Crystal	Space group	System	Method	Magnetic-ion share of the DOS at whichever edge of that gap has the smaller share [%]
Li2FeSe2	Ibam	double counting: following, kelvin: 600	PBEsol+DMFT at 600 K	79